{"formula": "Se4SnTe4W3", "sg": "Pmm2, no. 25", "xc": "r2SCAN+rVV10", "remark": "without LO-TO splitting", "highest-frequency Γ mode without LO–TO splitting [cm⁻¹]": 263}
{"formula": "Y2WN4", "sg": "Fddd", "case": "on the lattice of La2WN4", "xc": "PBEsol", "remark": "without LO-TO splitting", "highest-frequency Γ mode without LO–TO splitting [cm⁻¹]": 860}
{"formula": "Bi3GaSe6", "sg": "R3m, no. 160", "xc": "GFN1-xTB (tight binding)", "remark": "without LO-TO splitting", "highest-frequency Γ mode without LO–TO splitting [cm⁻¹]": 239}
{"formula": "Cu4SnSb", "sg": "R-3m", "xc": "r²SCAN", "remark": "without LO-TO splitting", "highest-frequency Γ mode without LO–TO splitting [cm⁻¹]": 229}
{"formula": "AuSn2", "sg": "R-3m, no. 166", "xc": "PBEsol", "remark": "without LO-TO splitting", "highest-frequency Γ mode without LO–TO splitting [cm⁻¹]": 110}
{"formula": "baddeleyite-type TiO2", "sg": "P21/c", "case": "+4.5% shear strain between [100] and [010]", "expt.": "unstrained TiO2 (rutile, P42/mnm): highest zone-centre phonon 826 cm⁻¹ (single crystal, B2g mode)", "xc": "r²SCAN", "remark": "without LO-TO splitting", "highest-frequency Γ mode without LO–TO splitting [cm⁻¹]": 804}
{"formula": "GaInNa2S4", "sg": "I-4, no. 82", "xc": "r²SCAN", "remark": "without LO-TO splitting", "highest-frequency Γ mode without LO–TO splitting [cm⁻¹]": 356}
{"formula": "As4Ga5P", "sg": "I-4m2, no. 119", "case": "-1.6% biaxial strain parallel to (001)", "xc": "r²SCAN", "remark": "without LO-TO splitting", "highest-frequency Γ mode without LO–TO splitting [cm⁻¹]": 367}
{"formula": "Te2Se", "sg": "P63mc", "case": "at 6 GPa", "xc": "r2SCAN+D3(BJ)", "remark": "without LO-TO splitting", "highest-frequency Γ mode without LO–TO splitting [cm⁻¹]": 219}
{"formula": "Hg3S2Te2Zn", "sg": "Pmm2, no. 25", "case": "+2.4% biaxial strain parallel to (001)", "xc": "PET-OMat-S+D3(BJ) (machine-learned potential)", "remark": "without LO-TO splitting", "highest-frequency Γ mode without LO–TO splitting [cm⁻¹]": 238}
{"formula": "In4SSe3", "sg": "R3m, no. 160", "xc": "r2SCAN+D3(BJ)", "remark": "without LO-TO splitting", "highest-frequency Γ mode without LO–TO splitting [cm⁻¹]": 267}
{"formula": "HfS3SeTa", "sg": "P3m1, no. 156", "case": "same cell size and shape as VHfS3Se", "xc": "r2SCAN+rVV10", "remark": "without LO-TO splitting", "highest-frequency Γ mode without LO–TO splitting [cm⁻¹]": 358}
{"formula": "Ba2HfP4Zr", "sg": "P2/m, no. 10", "xc": "PBEsol", "remark": "without LO-TO splitting", "highest-frequency Γ mode without LO–TO splitting [cm⁻¹]": 314}
{"formula": "AlAsGa3Sb3", "sg": "P3m1, no. 156", "xc": "PBEsol", "remark": "without LO-TO splitting", "highest-frequency Γ mode without LO–TO splitting [cm⁻¹]": 324}
{"formula": "Mo2S3Te", "sg": "P3m1, no. 156", "xc": "rVV10", "remark": "without LO-TO splitting", "highest-frequency Γ mode without LO–TO splitting [cm⁻¹]": 369}
{"formula": "Ag3FH2", "sg": "I4/mmm, no. 139", "xc": "r²SCAN", "remark": "without LO-TO splitting", "highest-frequency Γ mode without LO–TO splitting [cm⁻¹]": 1605}